Calculated properties

1. bond scission in CHC* to give CH* and a carbon adatom on Ru(0001) with a pre-existing iodine adlayer of 5.9 atoms per nm², in-plane cell area 1.02 nm²: harmonic transition-state theory on optB88-vdW//rev-vdW-DF2 (remark: the same calculation in rev-vdW-DF2 missed its lab check on clean surfaces' barriers) log10(kf/s⁻¹) at 200 °C 0.9, log10(kf/s⁻¹) at 300 °C 3.0, log10(kf/s⁻¹) at 400 °C 4.5, log10 of the reverse rate constant in s⁻¹ at 300 °C, per site at unit coverages 0.6
2. Ru₂Si (space group Pnma): DFT-HSE06 (remark: not checked against measurements) total Fermi surface area, summed over both spins 24.0 Å⁻², vF (Fermi-surface average) 4.24 ×10⁵ m/s, N(EF) 0.572 states/(eV atom)
3. aq. H₂O₂ oxidation of GeH(SiH₃)F-SiH₃ (Ge-Si bond, SiGe cluster model), alternative path (not the lowest found) via multi-step oxidation, 3 extra explicit waters, 1 M etchant: r2SCAN-D4/SMD//B3LYP-D4 (remark: this method missed its lab check; ωB97M-V's barriers for Ge and SiGe are far above those from measured etch rates) effective activation Gibbs energy at 25 °C (maximum rise above the lowest preceding minimum, reactants included) 73.9 kJ mol⁻¹
4. uncovered TiN(100) compared with amorphous SiO₂ having an OH density of 4.1 nm⁻², initial uptake of tricarbonyl(1,3-cyclohexadiene)ruthenium after the inhibitor (dimethylamino)trimethylsilane (100 Pa; a full layer wherever it stays), p_precursor = 10 Pa: transition-state theory on rev-vdW-DF2//r2SCAN+rVV10 (no better than guessing on published processes) (remark: this method missed its lab check on sticking probabilities; first steps on ideal surfaces, not a film's selectivity; one patch of a glass that a learned potential made; the limits are for a further step that takes 1 s or no time; the slab has a lower form; this approach missed its lab check on selectivity; uptake on SiO2 is rough; uptake on TiN(100) may be too high) lower-bound log₁₀ uptake-rate ratio, TiN(100)/SiO₂, at 150 °C 20.1, lower-bound log₁₀ uptake-rate ratio, TiN(100)/SiO₂, at 250 °C 16.0, upper limit of the base-10 logarithm of the uptake rate on TiN(100) relative to SiO₂ at 150 °C 56.3, upper limit of the base-10 logarithm of the uptake rate on TiN(100) relative to SiO₂ at 250 °C 45.3
5. clean W(110), WCl5 adsorbed on a full inhibitor layer of bis(dimethylamino)dimethylsilane (bound by SiMe2(NMe2)2 → SiC4H12N* + C2H6N*; 1.3 per nm²), A = 1.48 nm² per cell: r2SCAN+rVV10 (remark: not checked against measurements; it binds more strongly between the inhibitors; the adsorbed precursor is ionized, so this holds only at about one per cell) energy change on adsorption of the intact molecule (negative if bound) -1.48 eV
6. a-InGaZnO₄ (low density, 5.53 g/cc), Zn atom (bonded to 4 O; 3.77 Å from the defect) at interstitial H (charge -1; as a hydroxyl; nearest metals Zn at 2.3 Å, In at 2.5 Å, In at 2.6 Å, In at 3.0 Å and Ga at 3.5 Å): DFT-r2SCAN (remark: not checked against measurements; a learned potential made the glass; metals trap two of the electrons, and in HSE06 such forms are almost never as stable as charge +1; includes a lasting rearrangement of the glass; without the cell's charged background, about 0.2 eV higher per unit of positive charge; with the core hole its sign may differ) initial-state Zn 1s core-level shift (CLS) from the mean Zn binding energy in the defect-free film -0.03 eV, change in the atom's initial-state Zn 1s binding energy on introducing the defect -0.29 eV
7. Sc adatom on the Sc/Si-terminated (010) surface of CrB-type ScSi, ideal bulk truncation, energetically most favorable termination: RPBE (remark: not checked against measurements; uses lower magnetic states in which it wasn't relaxed) 300 °C effective formation energy referred to the bulk crystal at stoichiometry 2.61 eV
8. rutile TiO2 with 2 Al for Ti and 1 O vacancy in 8 formula units, lowest arrangement found, (001) film clamped to the lattice of RuO2, space group Cm: DFT-PBEsol (remark: not checked against measurements) minimum Γ-point optical phonon wavenumber (23-atom cell, without LO/TO splitting) 86 cm^-1, highest long-wavelength optical phonon frequency (23-atom cell, no longitudinal-transverse splitting) 862 cm^-1
9. oxygen incorporated interstitially at the boundary between (101) twins in the C54 phase of TiSi₂, 1.24 solute atoms per nm², with a the shortest axis and c the longest: PBEsol + Landauer transport (remark: the same calculation in r2SCAN missed its lab check on pure metals' clean boundaries; may not be converged) excess specific resistance relative to the clean boundary 0.133 fΩ m², areal resistance 1.10 fΩ m², R̄ 41.5 %, conductance per area from the Landauer formula 0.3762 ×10¹⁵ S/m²
10. gaseous OsI3⁺, triplet, cation of: osmium triiodide: PBE0-D3(BJ)//ωB97X-D3(BJ) electronic energy of the quintet relative to the triplet 0.18 eV
11. Ir(acac)(CO)2 adsorbed on Ir(111) precovered with 5.0 O per nm², 1.61 nm² cell, acac: acetylacetonate: optB88-vdW//rev-vdW-DF2 (remark: the same calculation in rev-vdW-DF2 missed its lab check on clean surfaces) energy of adsorption (negative = exothermic) -2.53 eV, E_ads − E_ads(clean surface), positive if weaker 0.47 eV
12. gas-phase reaction MgCp(SiMe3) → MgCp + SiMe3: PBE0-D3(BJ) (remark: not checked against measurements) ΔH_diss(298 K) of the bond 229.0 kJ mol⁻¹, ΔrS(298 K, 1 bar) 142 J/(mol K)
13. YPd2Si2 (space group I4/mmm): TASK (remark: not checked against measurements) a-axis ρ₀λ figure of merit in the constant-mean-free-path approximation 15.0 ×10⁻¹⁶ Ω m², ρ₀λ product along c (constant mean free path approximation) 7.60 ×10⁻¹⁶ Ω m², orientation-averaged ρ₀λ figure of merit in the constant-mean-free-path approximation 11.3 ×10⁻¹⁶ Ω m²
14. In-Ga-Zn oxide (amorphous, 4:2:3 metal atomic ratio), O atom (bonded to 2 In, 1 Ga and 1 Zn; to 2 In and 1 Ga without the defect; 2.63 Å from the defect) at an O vacancy holding one H (charge +1; as H on metal; the missing O was bonded to 1 In, 1 Ga and 1 Zn; nearest metals Ga at 2.0 Å, Zn at 2.0 Å, In at 2.2 Å, In at 3.2 Å and In at 3.3 Å): DFT-r2SCAN (remark: such values missed their lab check; a learned potential made the glass; includes a lasting rearrangement of the glass) ¹⁷O C_Q 4.24 MHz, quadrupolar asymmetry parameter ηQ 0.35
15. α-silicon nitride (space group P31c), substitutional Gd impurity at the Si site (Gd_{Si}), Wyckoff 6c, CN = 4 (N), d_avg = 1.74 Å: DFT-HSE06 (remark: the host's gap may be too narrow; not checked against measurements; 4f levels left out) transition level ε(+/-) measured from the VBM 1.84 eV, transition level ε(+/-) measured down from the CBM 4.29 eV
16. interstitial B at the coincidence interface of NiAl(110) with two sheets of graphene, one solute in every 1.04 nm², 9:20 surface cells coincident, 30° twist, graphene lattice strained by 0.8% and -1.2%: rev-vdW-DF2 (remark: not checked against measurements; an idealized interface, with no sites tried inside the graphene) minimum segregation energy over all sites, referenced to an interstitial site in bulk NiAl (negative = attractive) -2.04 eV
17. Mo₆InS₈ Chevrel phase, DFT-r2SCAN optimised crystal structure: HSE06 + Boltzmann transport with a constant mean free path (remark: not checked against measurements) transverse orbital magnetoresistance Δρ/ρ at Bλ = 100 T nm (averaged over three axes) 1.4 %, transverse orbital magnetoresistance Δρ/ρ at Bλ = 1000 T nm (averaged over three axes) 41 %, longitudinal orbital magnetoresistance Δρ/ρ at Bℓ = 100 T nm, averaged over three axes 0.84 %, longitudinal orbital magnetoresistance Δρ/ρ at Bℓ = 1000 T nm, averaged over three axes 18 %
18. monoclinic HfO2 (space group P21/c), In on Hf's site, charge -1, no free-carrier scattering, 1e20 defects/cm³: HSE06 (partly with r2SCAN force constants) + T-matrix and Boltzmann transport (remark: the same calculation in r2SCAN missed its lab check on dopants that give free carriers; the defect's scattering is probably a little low; the host's anharmonic force constants fit less well than usual) average inverse relaxation time for phonon-defect scattering at 1.5 THz 1.0 ns⁻¹, average inverse relaxation time for phonon-defect scattering at 2 THz 3.3 ns⁻¹, average inverse relaxation time for phonon-defect scattering at 3 THz 13 ns⁻¹, average inverse relaxation time for phonon-defect scattering at 4 THz 22 ns⁻¹, average inverse relaxation time for phonon-defect scattering at 6 THz 17 ns⁻¹, average inverse relaxation time for phonon-defect scattering at 8 THz 46 ns⁻¹
19. isolated V atom on a suspended pristine 1H-MoSe₂ monolayer, adsorption minimum, periodically repeated 81-atom sheet: r2SCAN+rVV10 highest occupied molecular orbital (HOMO) energy with respect to the vacuum on the atom's side of the sheet -4.30 eV, energy of the lowest unoccupied state referenced to the atom-side vacuum level -3.69 eV
20. amorphous SiO2 with 4.1 OH per nm², reaction [C4H9O3P]H* + Hf(OtBu)4 → [C4H9O3P]Hf(OtBu)3* + tBuOH (Hf(OtBu)4 = tetrakis(tert-butoxo)hafnium) at a full inhibitor layer of butylphosphonic acid (bound by BuPO3H2 + OH* → PC4H10O3* + H2O; 3.4 per nm²), 1.45 nm² cell: ωB97M-V//r2SCAN+rVV10 (remark: not checked against measurements; one patch of a glass that a learned potential made; the slab has a lower form; the top may be a constrained point on the way into the layer) saddle-point energy relative to the isolated reactants -1.03 eV
21. the gas-phase reaction Ta(OMe)5 → TaH(OMe)4 + HCHO: CCSD(T)//PBE0-D3(BJ) (remark: not checked against measurements) 298 K reaction enthalpy 217.3 kJ mol⁻¹
22. an α-In2Se3-type monolayer of Ga2S3, at -2% biaxial strain, uniform polarization reversal at fixed lattice, starting with the fourfold metal below and sixfold above, s is the path length over all atoms: r2SCAN+rVV10 (remark: not checked against measurements) height of the middle anion above the metals' mean at s = 0.29 Å 0.31 Å, height of the middle anion above the metals' mean at s = 0.57 Å 0.29 Å, height of the middle anion above the metals' mean at s = 0.84 Å 0.26 Å, height of the middle anion above the metals' mean at s = 1.12 Å 0.20 Å, height of the middle anion above the metals' mean at s = 1.39 Å 0.14 Å, height of the middle anion above the metals' mean at s = 1.64 Å 0.07 Å
23. single Ta adatom on hydroxylated α-Al2O3(0001), with 15.3 bridging OH per nm², no chemical reaction with the support: HSE06+D3(BJ)//r2SCAN+rVV10 (remark: the same calculation in r2SCAN+rVV10 missed its lab check; rests on an intact structure that is metastable against reacting with the surface) adatom adsorption energy vs. free atom, sign chosen so that positive means bound 1.57 eV
24. m-Hf₀.₅Zr₀.₅O₂ (space group P21/c) with substitutional Nb at 6.25% of cation sites and N at 3.12% of anion sites, σ = 0, single SQS configuration, Hf₁₅Zr₁₅Nb₂O₆₂N₂: r2SCAN+rVV10 (remark: not checked against measurements) isotropic aggregate bulk modulus, (KV + KR)/2 195 GPa, Hill average of the shear modulus, μH 98 GPa